First-principles data

## GeNiSi, (110) film, about 8 Å thick
DFT (PBEsol) results
work function: 4.73 eV

## TaNb3 (Fm-3m), (110) surface, 7.0 Å film
DFT (PBE) results
work function: 4.65 eV